Calculated properties

formula  theory  remark  result
Sn in Cu at 350 °C and +0.6 GPa  Ours   (LDA)  positive pressure is hydrostatic tension  E$_{bind}$(sol–vac) 0.452 eV; lattice relaxation volume of the solute 10.2 Å³; hopping attempt frequency 3.41 THz; solute diffusion coefficient as log₁₀ D (D in cm²/s) -16.27
Hf in Rh at 680 °C  Ours   (LDA)  -  E$_{bind}$(sol–vac) 0.111 eV; activation barrier for impurity exchange with a neighbouring vacancy 1.10 eV; lattice relaxation volume of the solute 5.19 Å³; solute diffusion coefficient as log₁₀ D (D in cm²/s) -20.36
Pb in Ir at 700 °C and −0.3 GPa  Ours   (LDA)  positive pressure is hydrostatic tension  E$_{bind}$(sol–vac) 0.669 eV; lattice relaxation volume of the solute 6.96 Å³; hopping attempt frequency 2.07 THz; solute diffusion coefficient as log₁₀ D (D in cm²/s) -20.40
dilute As in Cu (750 °C, +0.8 GPa)  DFT (PBEsol)  positive pressure is hydrostatic tension  E$_{bind}$(sol–vac) 0.332 eV; activation barrier for impurity exchange with a neighbouring vacancy 0.505 eV; lattice relaxation volume of the solute 4.65 Å³
Pb in Ag at 800 °C and −0.8 GPa  VASP (PBE)  positive pressure is hydrostatic tension  E$_{bind}$(sol–vac) 0.307 eV; activation barrier for impurity exchange with a neighbouring vacancy 0.301 eV; lattice relaxation volume of the solute 10.4 Å³; solute diffusion coefficient as log₁₀ D (D in cm²/s) -7.931
dilute Sb in Ag (220 °C, −0.8 GPa)  Ours   (LDA)  positive pressure is hydrostatic tension  E$_{bind}$(sol–vac) 0.403 eV; activation barrier for impurity exchange with a neighbouring vacancy 0.549 eV; lattice relaxation volume of the solute 7.70 Å³; solute diffusion coefficient as log₁₀ D (D in cm²/s) -18.91
dilute Nb in Cu (560 °C, −0.8 GPa)  DFT (PBEsol)  positive pressure is hydrostatic tension  E$_{bind}$(sol–vac) 0.0912 eV; lattice relaxation volume of the solute 7.94 Å³; hopping attempt frequency 4.64 THz
dilute Bi in Rh (400 °C, −0.5 GPa)  Ours   (LDA)  positive pressure is hydrostatic tension  E$_{bind}$(sol–vac) 0.601 eV; lattice relaxation volume of the solute 8.45 Å³; hopping attempt frequency 2.29 THz; solute diffusion coefficient as log₁₀ D (D in cm²/s) -25.44
Tl in Ag at 370 °C and +0.9 GPa  DFT (PBEsol)  positive pressure is hydrostatic tension  E$_{bind}$(sol–vac) 0.174 eV; hopping attempt frequency 1.45 THz
dilute Ga in Ag (550 °C, +0.4 GPa)  Ours   (LDA)  positive pressure is hydrostatic tension  E$_{bind}$(sol–vac) 0.0923 eV; activation barrier for impurity exchange with a neighbouring vacancy 0.376 eV; solute diffusion coefficient as log₁₀ D (D in cm²/s) -12.59
Pt in Cu at 380 °C and −0.8 GPa  Ours   (LDA)  positive pressure is hydrostatic tension  E$_{bind}$(sol–vac) 0.114 eV; activation barrier for impurity exchange with a neighbouring vacancy 1.18 eV; lattice relaxation volume of the solute 4.82 Å³; solute diffusion coefficient as log₁₀ D (D in cm²/s) -21.35
dilute Au in Al (230 °C, +0.4 GPa)  Ours   (LDA)  positive pressure is hydrostatic tension  E$_{bind}$(sol–vac) 0.150 eV; activation barrier for impurity exchange with a neighbouring vacancy 0.533 eV; hopping attempt frequency 0.752 THz; solute diffusion coefficient as log₁₀ D (D in cm²/s) -13.75
In in Rh at 350 °C and +0.5 GPa  Ours   (LDA)  positive pressure is hydrostatic tension  E$_{bind}$(sol–vac) 0.252 eV; activation barrier for impurity exchange with a neighbouring vacancy 0.832 eV; lattice relaxation volume of the solute 4.91 Å³; solute diffusion coefficient as log₁₀ D (D in cm²/s) -30.51